DFT results

RbAgSiCl6 (P312) | PBEsol | volume 28.7 Å³ per atom
PtMoO4 (Pnc2) | PET-MAD-S 1.6 (machine-learned potential) | volume 11.4 Å³ per atom
W3S2Se2Te2 (P3m1, #156), external pressure of 0.5 GPa | r2SCAN+rVV10 | hole mass (harmonic mean over directions) 1.082 m_e
NbAu7 (Fm-3m, #225) | r²SCAN (remark: doubtful) | Poisson's ratio (Hill average) 0.447 | longitudinal speed of sound in a polycrystal 3.259 km/s | transverse speed of sound in a polycrystal 1.011 km/s | elastic Debye temperature 131.6 K
baddeleyite-type TaNO, external pressure of 5 GPa | r²SCAN | mean electron mass 0.85 electron masses
chalcopyrite silver aluminum sulfide, under biaxial strain of -2% in the (100) plane | AM05 | energy relative to the unstrained cell 3.728 meV/atom | mean in-plane stress, positive in tension -1.400 GPa
GdAlH6 (R-3m, #166) | PBEsol+D3 | calculated band gap 1.45 eV
Cs2BaZn2Se4 (C2/m) | PBEsol+U | mean electron mass 0.24 electron masses
URuB4 (Cmmm, #65), +3% strain along [001], no Poisson relaxation | PBEsol | density of states within about 0.4 eV of the Fermi level 0.991 states/eV per atom | energy relative to the unstrained cell 12.26 meV/atom | uniaxial stress, positive in tension 12.73 GPa
ordered V2In0.5Al0.5C (P-6m2, #187), external pressure of 9 GPa | SOGGA | density of states within about 0.2 eV of the Fermi level 0.560 states/eV per atom
Pd3TeSSe4 (P3m1, #156), under biaxial strain of +0.5% in the (0001) plane | r2SCAN+D3(BJ) | strain normal to the (0001) plane -0.629 %
In3BNAs3 (Cm, #8) | MS0 (remark: doubtful: it includes the strain energy of another functional's geometry) | energy of formation 0.10 eV per atom
KYFeCl6 (P312, #149) | PBEsol | net moment 0.44 μB per atom
Na2AuCoO4 (Pm, #6), external pressure of 2 GPa | PBEsol+SOC | net moment 0.00 μB per atom
Ru6Ge2Si (P-62m, #189) | PET-OMat-S (machine-learned potential) (remark: without LO-TO splitting) | top optical phonon 333 cm⁻¹
FeSi2 (Cmce), -3% biaxial strain in the (010) plane | HSE06 (remark: doubtful: two programs disagree under PBEsol) | mean electron mass 1.99 electron masses